1. indium niobate (InNbO4) (space group P2/c), Lu on the Nb site (LuNb), on 1 of 4 sublattice sites: DD-RSH-CAM calculated gap between the highest occupied and lowest unoccupied levels 3.428 eV, total magnetic moment per cell 2 Bohr magnetons, maximum spin magnetic moment on a single atom 0.871 Bohr magnetons
2. ZrTi2V2N5 (space group R-3m), C on the N site (C_N) (next to 6 V), on 1 of 20 sublattice sites: r2SCAN density of electronic states g(E) within roughly 0.4 eV on either side of the Fermi level 0.527 states/eV per atom
3. filled skutterudite ThFe4P12, neutral vacant Fe site (VFe), 34-atom supercell: PBEsol calculated widest DOS gap near the Fermi level E_F 0.296 eV, calculated gap between the highest occupied and lowest unoccupied levels 0.000 eV
4. Au5Ag2In6Sb2 (space group P1), Pb on the In site (PbIn) (site 4 of 6), on 1 of 12 sublattice sites: MACE-MPA-0 (machine-learned potential) substitution energy E_sub 0.26 eV
5. RhPtPd6 (space group P4/mmm), neutral vacant Pd site (VPd) (next to 8 Pd and 4 Pt), 32-atom host supercell, chemical potentials taken from the elemental phases: PBEsol formation enthalpy 1.48 eV
6. Y6AlSb2(10-10) slab (space group P-62m), 7.1 Å thick film: r2SCAN E_vac − E_F 3.09 eV
7. CdTiAlGa (space group Pmm2): r2SCAN mean atomic volume 16.7 Å^3/atom
8. InSiTe3 (space group P-31m), Bi on the Si site (BiSi), on 1 of 6 sublattice sites: HSE06+D3(BJ) (remark: doubtful: it includes the strain energy of another functional's geometry) substitution energy E_sub 1.47 eV
9. Ga3BN2P2 (space group P3m1), (11-20) surface, 8.3 Å film: HSE06 ionization potential 5.43 eV
10. Ru2Ir (space group P-3m1): r2SCAN mean atomic volume 13.8 Å^3/atom
11. KHBr2 (space group I4/mcm): r2SCAN mean atomic volume 27.7 Å^3/atom
12. Sn2Si6C7Ge (space group Cm), neutral antisite Ge on the Sn sublattice (GeSn) (site 1 of 2), 32-atom supercell: HSE06 density of electronic states g(E) within roughly 0.4 eV on either side of the Fermi level 0.042 states/eV per atom